First-principles data

formula; space group; system; functional; remark; result
copper; #225; aluminum replacing copper at the intrinsic stacking fault on the (111) plane; PBEsol on r2SCAN geometries; not checked against measurements; segregation energy at the site closest to the fault plane (negative = bound) -0.066 eV
low-cristobalite SiO2(101) (single-silanol coverage: 4.9 nm⁻²); -; "band of the bend of CH bonded to two C and Hf (the 6th highest in wavenumber of 6 such; 3 modes per cell) at the reacting site after the step O-Hf(C5H5)(NMe2)2* → O-HfH(C5H5)(NMe2)* + MeN=CH2 (earlier: HfCp(NMe2)3 binds at O-H and loses NMe2 as HNMe2), cell area 1.6 nm²"; rev-vdW-DF2; "not checked against measurements; the product may have lower forms"; surface-normal component of the infrared intensity per cell 56 km/mol
ordered In0.75Al0.25As; #215; point defect Si_As, alloy with an ordered atomic arrangement; HSE; "not converged with the cell's size; spin-orbit coupling matters here, and is left out; not checked against measurements"; "transition level ε(1-/0) measured from the VBM 0.05 eV; transition level ε(1-/0) measured down from the CBM 0.98 eV"
reduced-density amorphous InGaZnO4 (ρ = 5.53 g cm⁻³); -; "O atom (bonded to 2 Ga and 2 Zn; to 2 Ga and 1 Zn without the defect; 3.76 Å from the defect) at interstitial H (charge +1; as a hydroxyl; nearest metals In at 2.5 Å, Zn at 2.6 Å, Zn at 2.8 Å, Ga at 2.9 Å and Zn at 3.2 Å)"; LAK on r2SCAN geometries; "such values missed their lab check; a learned potential made the glass"; ¹⁷O quadrupole coupling constant (C_Q) 3.61 MHz
(111)-oriented β-PbF2 surface; -; reaction Pb* + F* + Hhfac(g) → Pb(hfac)* + HF(g) at a top Pb atom (originally bonded to 7 F), 1.35 nm² surface cell; rev-vdW-DF2//r2SCAN+rVV10; not checked against measurements; reaction energy of the ligand's uptake 0.05 eV
β-trisilicon tetranitride; #176; (O_i + P_Si) complex, lowest-energy structure taken separately for each charge; r²SCAN; "the supercell may bias an open shell's anisotropy; not checked against measurements"; "rate of change of formation energy with (001) in-plane biaxial tensile strain at charge 0 -231 meV/%; lowest slope of formation energy vs. tensile strain among defect orientations, uniaxial stress along [100], charge 0 -93 meV/%; maximum ∂E_form/∂ε over orientations, uniaxial tension along [100] with lateral relaxation, charge state 0 -41 meV/%"
the aqueous reaction H2O2 + SiH(OH)(AsH2)(SiH3) → H2O + Si(OH)2(AsH2)(SiH3); -; undissociated molecules at 1 mol/L in pure water, no explicit solvent; r2SCAN-D4/SMD//B3LYP-D4; checked against only a few measurements; free-energy change ΔG from reactants to products at 25 °C -432.2 kJ/mol
gaseous Rh(thd)(CO)2⁺; -; doublet, cation of: dicarbonyl(2,2,6,6-tetramethyl-3,5-heptanedionato)rhodium; ωB97X-D3(BJ); -; "net Hirshfeld charge on the Rh atom 0.58 e; Hirshfeld charge on the 2,2,6,6-tetramethyl-3,5-heptanedionato ligand 0.06 e; net charge on each carbonyl ligand from Hirshfeld population analysis 0.18 e; net Hirshfeld spin population at the Rh site 0.96; Hirshfeld spin population on the 2,2,6,6-tetramethyl-3,5-heptanedionato ligand 0.04; Hirshfeld-integrated spin density on each CO fragment 0.00"
Mo(110) with adsorbed SiF(CH3)3; -; -; rev-vdW-DF2; this method missed its lab check on binding energies; "ΔG_ads (harmonic approximation, 200 °C, 10 Pa) 0.62 eV; ΔG_ads (harmonic approximation, 300 °C, 10 Pa) 0.85 eV; ΔG_ads (harmonic approximation, 400 °C, 10 Pa) 1.08 eV"
isolated neutral Sc–Ir diatomic system; -; most stable electronic state found within the spin-unrestricted approach; scalar-relativistic r2SCAN; -; "⟨S²⟩ at 1.3 Å 0.00; ⟨S²⟩ at 1.4 Å 0.00; ⟨S²⟩ at 1.5 Å 0.00; ⟨S²⟩ at 1.6 Å 0.00; ⟨S²⟩ at 1.8 Å 0.00"
the gas-phase dissociation C2H3Cl → CH2CCl + H; -; parent molecule: chloroethylene; PBE0-D3(BJ)//ωB97X-D3(BJ); not checked against measurements; ΔE_diss(0 K) 4.45 eV
CaHfO3 crystallized in a perovskite lattice; -; P21/c phase, (111) film, biaxial strain of 0%; DFT-LDA; not checked against measurements; "strain-induced energy change ΔE from the zero-stress state 12.5 meV per formula unit; mean in-plane stress (positive for tension) 1.8 GPa"
wurtzite-type ZnO; -; (0001) film, -3% epitaxial strain; r2SCAN+rVV10; -; "calculated density 5.953 g/cm^3; effective polar phonon wavenumber perpendicular to c 417 cm^-1; effective polar-mode frequency along the c-axis 430 cm^-1"
clean W(110) vs. SiOCH modelled as methylated a-SiO2 with 2.8 Si-CH3/nm² and 1.4 OH/nm²; -; initial uptake of bis(ethylcyclopentadienyl)ruthenium with no inhibitor, precursor pressure at the surface 10 Pa; transition-state theory on r2SCAN+rVV10 (no better than guessing on published processes); "this method missed its lab check on sticking probabilities; first steps on ideal surfaces, not a film's selectivity; one patch of a glass that a learned potential made; the limits are for a further step that takes 1 s or no time; the slab may have a lower form; this approach missed its lab check on selectivity; uptake on SiOCH may be too high; uptake on W(110) may be too high"; "lower bound on the orders of magnitude by which uptake is faster on W(110) than on SiOCH at 150 °C 18.8; upper limit of log10(R_W(110)/R_SiOCH) for uptake at 150 °C 22.8"
bixbyite dysprosium sesquioxide; -; point defect Al_i; HSE; "a lower state may be missing; this method missed its lab check on levels"; 300 K emission peak width (FWHM) for capture of a VBM hole by the +2 charge state 0.62 eV
gas-phase DEA reaction WClBr2 + e⁻ → WBr2 + Cl⁻; -; -; ωB97M-V//ωB97X-D3(BJ); not checked against measurements; thermochemical threshold at 0 K 0.85 eV